Crystal	Symmetry	Theory	Atomic volume [A^3/atom]
La3Ni7Ru2	R-3m	r2SCAN	15.6